First-principles data

* quartz (SiO2) in P3_221, P_Si–O_i center, charge +1: r2SCAN meta-GGA (remark: such values missed their lab check; the frozen core may make Si's shifts 10 to 20% too large) initial-state ΔBE(Si 2p) vs. defect-free crystal (single atom at r = 3.0 Å from defect center) 0.90 eV, initial-state ΔBE(Si 2p) vs. defect-free crystal (single atom at r = 3.1 Å from defect center) 1.33 eV, initial-state ΔBE(Si 2p) vs. defect-free crystal (single atom at r = 3.2 Å from defect center) 1.40 eV, initial-state ΔBE(Si 2p) vs. defect-free crystal (single atom at r = 3.4 Å from defect center) 1.38 eV
* 4H-SiC, Si_i defect, 4H polytype, charge 0, on the Si site with 4 C at 1.89 to 1.90 Å: r2SCAN meta-GGA (remark: such values missed their lab check; the frozen core may make Si's shifts 10 to 20% too large) initial-state ΔBE(Si 2p) vs. defect-free crystal (single atom at r = 1.0 Å from defect center) -0.58 eV, initial-state ΔBE(Si 2p) vs. defect-free crystal (single atom at r = 1.1 Å from defect center) -0.44 eV, initial-state Si 2p core-level binding energy shift relative to the pristine crystal, averaged over 3 atoms at 2.9 Å from the defect center (lower value of 2 inequivalent site types at that distance) 0.20 eV, initial-state chemical shift of the silicon 2p binding energy, referenced to the perfect lattice, for the atom with the higher value of 2 distinct kinds lying 2.9 Å from the centre of the defect 0.23 eV, initial-state ΔE_B(Si 2p), defective minus perfect crystal, for a single atom 3.3 Å from the defect centre (lower signed value of 2 site types there) 0.09 eV, silicon 2p initial-state chemical shift in binding energy, referenced to the perfect lattice and averaged over the 2 atoms in the higher-valued of 2 distinct sets lying 3.3 Å from the centre of the defect 0.23 eV
* diamond cubic Si in Fd-3m, In_Si–Cu_i center, charge 0: r2SCAN meta-GGA (remark: such values missed their lab check; one k-point can split like atoms by about 0.3 eV; the frozen core may make Si's shifts 10 to 20% too large) mean initial-state Si 2p binding energy shift of 2 atoms at 2.1 Å from the defect centre, relative to the pristine crystal -0.19 eV, mean initial-state Si 2p binding energy shift of 3 atoms at 3.1 Å from the defect centre, relative to the pristine crystal 0.13 eV, initial-state ΔBE(Si 2p) vs. defect-free crystal (single atom at r = 3.2 Å from defect center) 0.13 eV, mean initial-state Si 2p binding energy shift of 2 atoms at 3.4 Å from the defect centre, relative to the pristine crystal -0.46 eV, mean initial-state Si 2p binding energy shift of 2 atoms at 3.5 Å from the defect centre, relative to the pristine crystal 0.27 eV, initial-state ΔBE(Si 2p) vs. defect-free crystal (single atom at r = 4.2 Å from defect center) 0.23 eV